Simulation summary

| Compound | Functional | Surface formation energy [J/m2] |
|---|---|---|
| (11-20) rhombohedral gallium trifluoride surface | DFT-r2SCAN | 0.86 |